Computed values

- hydroxylated monoclinic ZrO2 (-111) facet with 4.5 μ-OH groups per nm², surface Zr atom (bonded to 6 O, and to O of the adsorbate; 1.3 Å below the adsorbate-free surface's top heavy atom) beside intact adsorbed H2O, coverage 0.75 per nm²: r²SCAN+rVV10 (remark: a bond of the surface opens) smallest bonded Zr–O distance 2.05 Å, distance from Zr to its farthest bonded O neighbor 2.26 Å, Zr–O(ads) bond length 2.26 Å